Computed values

[r²SCAN] SrMg₂Ga₂N₄ (strontium magnesium gallium nitride) [No. 83]: magnetic moment = 0.0 μB per atom
[r2SCAN+D4] Nb₃Te₂ (niobium telluride) [No. 139], (001) facet: work function = 3.9 eV